NbSn (100) (space group P2$_{1}$3) by the study of adsorption in BEEF-vdW (on RPBE's structures) -> standard deviation of the hydrogen adsorption energy over the BEEF-vdW ensemble 0.08 eV, standard deviation of the nitrogen adsorption energy over the BEEF-vdW ensemble 0.19 eV, BEEF-vdW ensemble standard deviation of E$_{ads}$(H) − E$_{ads}$(N) 0.16 eV
Zr$_{5}$BSb$_{3}$ (10-10) (space group P6$_{3}$/mcm) by the study of adsorption in BEEF-vdW (on RPBE's structures) -> standard deviation of the hydrogen adsorption energy over the BEEF-vdW ensemble 0.07 eV, BEEF-vdW uncertainty in the adsorption energy of OH 0.23 eV, Bayesian error estimate (BEEF-vdW) for the difference in hydrogen and OH adsorption energies 0.17 eV
Hf2Bi (space group I4/mmm), (001) surface, slab: large by the study of adsorption in BEEF-vdW (on RPBE's structures) -> standard deviation of the hydrogen adsorption energy over the BEEF-vdW ensemble 0.11 eV, standard deviation of the chlorine adsorption energy over the BEEF-vdW ensemble 0.13 eV, BEEF-vdW ensemble standard deviation of E$_{ads}$(H) − E$_{ads}$(Cl) 0.08 eV
Fe$_{2}$Co$_{3}$Ga (10-14) (space group P-3m1) by the study of adsorption in BEEF-vdW (on RPBE's structures) -> standard deviation of the hydrogen adsorption energy over the BEEF-vdW ensemble 0.08 eV, standard deviation of the chlorine adsorption energy over the BEEF-vdW ensemble 0.14 eV, BEEF-vdW ensemble standard deviation of E$_{ads}$(H) − E$_{ads}$(Cl) 0.14 eV
Au7Sb (space group Fm-3m), (111) surface by the study of adsorption in BEEF-vdW (on RPBE's structures) -> standard deviation of the hydrogen adsorption energy over the BEEF-vdW ensemble 0.14 eV, BEEF-vdW uncertainty in the adsorption energy of OOH 0.47 eV, Bayesian error estimate (BEEF-vdW) for the difference in hydrogen and OOH adsorption energies 0.52 eV
aluminum diboride (AlB$_{2}$) (space group P6/mmm), (0001) surface plane by the study of adsorption in BEEF-vdW (on RPBE's structures) -> standard deviation of the hydrogen adsorption energy over the BEEF-vdW ensemble 0.09 eV
Ti$_{2}$VMo$_{2}$ (11-20) (space group R-3m) by the study of adsorption in BEEF-vdW (on RPBE's structures) -> standard deviation of the hydrogen adsorption energy over the BEEF-vdW ensemble 0.06 eV
Mo3Al2C (space group P4132), (110) surface by the study of adsorption in BEEF-vdW (on RPBE's structures) -> standard deviation of the hydrogen adsorption energy over the BEEF-vdW ensemble 0.08 eV, standard deviation of the nitrogen adsorption energy over the BEEF-vdW ensemble 0.20 eV, BEEF-vdW ensemble standard deviation of E$_{ads}$(H) − E$_{ads}$(N) 0.23 eV
DyRhBi (space group P-62m), (11-21) surface by the study of adsorption in BEEF-vdW (on RPBE's structures) -> standard deviation of the hydrogen adsorption energy over the BEEF-vdW ensemble 0.06 eV, BEEF-vdW uncertainty in the adsorption energy of OOH 0.33 eV, Bayesian error estimate (BEEF-vdW) for the difference in hydrogen and OOH adsorption energies 0.31 eV
MgAlSi (001) (space group Pnma) by the study of adsorption in BEEF-vdW (on RPBE's structures) -> standard deviation of the hydrogen adsorption energy over the BEEF-vdW ensemble 0.13 eV, BEEF-vdW uncertainty in the adsorption energy of CO 0.12 eV, Bayesian error estimate (BEEF-vdW) for the difference in hydrogen and CO adsorption energies 0.07 eV
gamma-iron (111) by the study of adsorption in BEEF-vdW (on RPBE's structures) -> standard deviation of the hydrogen adsorption energy over the BEEF-vdW ensemble 0.07 eV, standard deviation of the chlorine adsorption energy over the BEEF-vdW ensemble 0.14 eV, BEEF-vdW ensemble standard deviation of E$_{ads}$(H) − E$_{ads}$(Cl) 0.15 eV
BaAgZn (space group P63/mmc), (10-12) surface, slab: large by the study of adsorption in BEEF-vdW (on RPBE's structures) -> standard deviation of the hydrogen adsorption energy over the BEEF-vdW ensemble 0.08 eV, BEEF-vdW uncertainty in the adsorption energy of CO 0.18 eV, Bayesian error estimate (BEEF-vdW) for the difference in hydrogen and CO adsorption energies 0.11 eV
Nb4ZnSi (space group P4/mcc), (100) surface by the study of adsorption in BEEF-vdW (on RPBE's structures) -> standard deviation of the hydrogen adsorption energy over the BEEF-vdW ensemble 0.06 eV
ScMg$_{2}$Ni (001) (space group I4/mmm) by the study of adsorption in BEEF-vdW (on RPBE's structures) -> standard deviation of the hydrogen adsorption energy over the BEEF-vdW ensemble 0.19 eV, standard deviation of the sulfur adsorption energy over the BEEF-vdW ensemble 0.22 eV, BEEF-vdW ensemble standard deviation of E$_{ads}$(H) − E$_{ads}$(S) 0.14 eV
W3Mn3B4 (space group Amm2), (122) surface by the study of adsorption in BEEF-vdW (on RPBE's structures) -> standard deviation of the hydrogen adsorption energy over the BEEF-vdW ensemble 0.06 eV, standard deviation of the nitrogen adsorption energy over the BEEF-vdW ensemble 0.17 eV, BEEF-vdW ensemble standard deviation of E$_{ads}$(H) − E$_{ads}$(N) 0.16 eV
Mg2Pt2Ga (space group Immm), (001) surface by the study of adsorption in BEEF-vdW (on RPBE's structures) -> standard deviation of the hydrogen adsorption energy over the BEEF-vdW ensemble 0.10 eV, BEEF-vdW uncertainty in the adsorption energy of CO 0.11 eV, Bayesian error estimate (BEEF-vdW) for the difference in hydrogen and CO adsorption energies 0.17 eV
Sc$_{3}$ZrO (100) (space group Cm) by the study of adsorption in BEEF-vdW (on RPBE's structures) -> standard deviation of the hydrogen adsorption energy over the BEEF-vdW ensemble 0.10 eV
B6Fe2Sm (space group Immm, No. 71), (1 2 1) facet by the study of adsorption in BEEF-vdW (on RPBE's structures) -> standard deviation of the hydrogen adsorption energy over the BEEF-vdW ensemble 0.07 eV, BEEF-vdW uncertainty in the adsorption energy of CO 0.17 eV, Bayesian error estimate (BEEF-vdW) for the difference in hydrogen and CO adsorption energies 0.12 eV
Ti$_{2}$VIn (001) (space group P4/mmm) by the study of adsorption in BEEF-vdW (on RPBE's structures) -> standard deviation of the hydrogen adsorption energy over the BEEF-vdW ensemble 0.07 eV
L12 FePt3 (space group Pm-3m), (111) surface by the study of adsorption in BEEF-vdW (on RPBE's structures) -> standard deviation of the hydrogen adsorption energy over the BEEF-vdW ensemble 0.11 eV, standard deviation of the oxygen adsorption energy over the BEEF-vdW ensemble 0.19 eV, BEEF-vdW ensemble standard deviation of E$_{ads}$(H) − E$_{ads}$(O) 0.20 eV
Ti$_{4}$VSi$_{3}$ (0001) (space group P-31m), slab: large by the study of adsorption in BEEF-vdW (on RPBE's structures) -> standard deviation of the hydrogen adsorption energy over the BEEF-vdW ensemble 0.09 eV, standard deviation of the sulfur adsorption energy over the BEEF-vdW ensemble 0.10 eV, BEEF-vdW ensemble standard deviation of E$_{ads}$(H) − E$_{ads}$(S) 0.10 eV
Zr$_{3}$GaC (130) (space group Cmcm), slab: large by the study of adsorption in BEEF-vdW (on RPBE's structures) -> standard deviation of the hydrogen adsorption energy over the BEEF-vdW ensemble 0.08 eV
Ti$_{2}$Be$_{2}$Ga (010) (space group Cmmm) by the study of adsorption in BEEF-vdW (on RPBE's structures) -> standard deviation of the hydrogen adsorption energy over the BEEF-vdW ensemble 0.10 eV, BEEF-vdW uncertainty in the adsorption energy of CO 0.29 eV, Bayesian error estimate (BEEF-vdW) for the difference in hydrogen and CO adsorption energies 0.27 eV
Au$_{2}$TiAl (110) (space group Fm-3m) by the study of adsorption in BEEF-vdW (on RPBE's structures) -> standard deviation of the hydrogen adsorption energy over the BEEF-vdW ensemble 0.11 eV, BEEF-vdW uncertainty in the adsorption energy of CO 0.33 eV, Bayesian error estimate (BEEF-vdW) for the difference in hydrogen and CO adsorption energies 0.30 eV
Cu$_{2}$SnTe$_{3}$ (101) (space group Imm2) by the study of adsorption in BEEF-vdW (on RPBE's structures) -> standard deviation of the hydrogen adsorption energy over the BEEF-vdW ensemble 0.07 eV
Mn (space group P4132), (100) surface by the study of adsorption in BEEF-vdW (on RPBE's structures) -> standard deviation of the hydrogen adsorption energy over the BEEF-vdW ensemble 0.11 eV, standard deviation of the nitrogen adsorption energy over the BEEF-vdW ensemble 0.28 eV, BEEF-vdW ensemble standard deviation of E$_{ads}$(H) − E$_{ads}$(N) 0.22 eV
Ti$_{2}$TcSi$_{6}$ (131) (space group C222) by the study of adsorption in BEEF-vdW (on RPBE's structures) -> standard deviation of the hydrogen adsorption energy over the BEEF-vdW ensemble 0.06 eV, standard deviation of the sulfur adsorption energy over the BEEF-vdW ensemble 0.13 eV, BEEF-vdW ensemble standard deviation of E$_{ads}$(H) − E$_{ads}$(S) 0.12 eV
orthorhombic copper germanium selenide (010) by the study of adsorption in BEEF-vdW (on RPBE's structures) -> standard deviation of the hydrogen adsorption energy over the BEEF-vdW ensemble 0.24 eV
mu-Nb$_{7}$Co$_{6}$ (0001) by the study of adsorption in BEEF-vdW (on RPBE's structures) -> standard deviation of the hydrogen adsorption energy over the BEEF-vdW ensemble 0.07 eV, BEEF-vdW uncertainty in the adsorption energy of OH 0.17 eV, Bayesian error estimate (BEEF-vdW) for the difference in hydrogen and OH adsorption energies 0.14 eV
PrMgSn (space group Pnma), (210) surface by the study of adsorption in BEEF-vdW (on RPBE's structures) -> standard deviation of the hydrogen adsorption energy over the BEEF-vdW ensemble 0.14 eV, BEEF-vdW uncertainty in the adsorption energy of CO 0.18 eV, Bayesian error estimate (BEEF-vdW) for the difference in hydrogen and CO adsorption energies 0.10 eV
Mn$_{3}$Ni$_{5}$ (221) (space group Cmmm) by the study of adsorption in BEEF-vdW (on RPBE's structures) -> standard deviation of the hydrogen adsorption energy over the BEEF-vdW ensemble 0.07 eV
CdI2-type titanium ditelluride (0001) by the study of adsorption in BEEF-vdW (on RPBE's structures) -> standard deviation of the hydrogen adsorption energy over the BEEF-vdW ensemble 0.07 eV